We ran LAK on r2SCAN geometries on an O atom (bonded to 2 Ga and 1 Zn at 1.78 to 2.01 Å) in reduced-density amorphous InGaZnO<sub>4</sub> (ρ = 5.53 g cm⁻³) (melt-quench model no. 5, without defects) (remark: such values missed their lab check; a learned potential made the glass) and found that its quadrupole coupling C_Q of ¹⁷O is 5.23 MHz.